Simulation summary

r2SCAN+rVV10 predicts that a vacuum-separated Hf<sub>0.5</sub>Zr<sub>0.5</sub>O<sub>2</sub> (011) slab containing 8 cation layers and constructed from the monoclinic structure (space group P21/c) (38 Å² in-plane cell with alternate Hf and Zr layers, 1 O removed and 1 NH substituted at each of the two surfaces) (remark: not checked against measurements; sensitive to the arrangement of H; the k-mesh can miss a band edge) has an ionisation energy (face with the higher vacuum level) of 6.13 eV, an ionisation energy (face with the lower vacuum level) of 6.09 eV, an electron affinity (face with the higher vacuum level) of 2.05 eV, an electron affinity (face with the lower vacuum level) of 2.01 eV and a calculated band gap (counting any surface states) of 4.1 eV. r2SCAN+rVV10 gives an isolated slab with 6 metal-atom layers built from bulk ferroelectric Pca21 HfO<sub>2</sub> in the (001) orientation (P<sub>s</sub> along c, 1 × (Cl⁻ on the + face, H⁺ on the − face) adsorbed per cell of area 26 Å²) (remark: the same calculation in HSE06 missed its lab check; sensitive to the arrangement of H; the k-mesh can miss a band edge) an ionisation energy (from the bulk band edge, polarization's positive face) of 7.28 eV and an ionisation energy (from the bulk band edge, polarization's negative face) of 6.88 eV. HSE06 on r2SCAN+rVV10 geometries gives a free-standing (001) film of 4 cation layers cut from polar orthorhombic (Pca21) ZrO2 (polar axis c, with 2 × (O replaced by 2 F) on each face per 27 Å² cell, faces named by its polarization as cut) (remark: not checked against measurements; the film left that phase as it relaxed, and what it became depends on the search; the k-mesh can miss a band edge) an ionisation energy (polarization's positive face) of 8.70 eV, an ionisation energy (polarization's negative face) of 8.70 eV, an electron affinity (polarization's positive face) of 3.02 eV, an electron affinity (polarization's negative face) of 3.01 eV and a calculated band gap (counting any surface states) of 5.7 eV.